Calculated properties

1. Na3Lu4AuO8 in R-3m: DFT-r2SCAN volume 13.7 Å³/atom
2. fluorite-type PtSn2: DFT-r2SCAN net moment 0.00 μB/atom
3. ReMnSi in P-62m: r²SCAN with spin-orbit coupling, self-consistent self-consistent anisotropy constant K in r2SCAN 8.44 MJ/m³, self-consistent anisotropy energy per magnetic atom in r2SCAN 2.150 meV
4. RbOCN in Cm: DD-r²SCANH with spin-orbit coupling excess of the least direct gap over the band gap by DD-r2SCANH 0.09 eV